Within r2SCAN, C in an interstitial position in WSi2 [I4/mmm, tetragonal] (additional low-energy C_i geometry, neighbours W ×2 and Si ×4, nearest pristine-lattice W site at 1.61 Å) (remark: not checked against measurements) is found to have a ΔE without ZPE vs. the lowest-energy r2SCAN site (C next to 3 Si and 2 W) of 0.02 eV. Within r²SCAN+rVV10 on rescaled r²SCAN geometries, Br in an interstitial position in TiSi [Pnma, orthorhombic] (competing low-energy geometry, Br_Si plus the kicked-out Si in an off-lattice position, Br coordination: 5 Ti + 2 Si, d(Br–nearest ideal Si site) = 0.59 Å) (remark: not checked against measurements; the lowest interstitial has a host atom off its site, which may take a high barrier to reach; the small cell strains the interstitial, raising its energy) is found to have an E − E_ref (no ZPE, ref. = most stable site in r2SCAN, with Br adjacent to 5 Ti + 2 Si and host Si moved off-lattice) of 0.05 eV.